Compound, Case, Functional, Remark, Wave number (harmonic) [1/cm], "Harmonic freq. (deuterated, H → D) [1/cm]"
(101) surface of α-cristobalite SiO2 with 4.9 Q³ silanols/nm², "band of the bend of OH bonded to Hf (mixed with the torsion of OH bonded to Hf; one mode per cell) at the reacting site after the step O-HfBr3* + H2O → O-HfBr2(OH)* + HBr (earlier: HfBr4 binds at O-H and loses Br as HBr), 1.6 nm² per periodic cell", r2SCAN+rVV10, "such values missed their lab check in r2SCAN+rVV10; the product may have lower forms; less sure, as it couples to atoms that were held", 570, 430